PBE run on monocalcium ferrite (I-4, tetragonal) finished: net spin moment = 0.0 Bohr magnetons per atom
r²SCAN run on Nb2FeSi2 (C2/m, monoclinic) finished: net spin moment = 0.0 Bohr magnetons per atom
r²SCAN run on Cs2BiInI6 (I4/m, tetragonal) finished: net spin moment = 0.0 Bohr magnetons per atom
r²SCAN run on MgBe4S5 (I-4, tetragonal) finished: net spin moment = 0.0 Bohr magnetons per atom
PBE run on Ti2NiAl3 (P63/mmc) finished: net spin moment = 0.3 Bohr magnetons per atom
r²SCAN+U run on SrCr2O4 (Cmcm) finished: net spin moment = 0.0 Bohr magnetons per atom
r²SCAN run on Cr3O4(OH)F (Cm) (remark: the magnetic order is undecided) finished: net spin moment = 0.8 Bohr magnetons per atom
HSE06+D3 run on YHBr2 (P63/mmc) finished: net spin moment = 0.0 Bohr magnetons per atom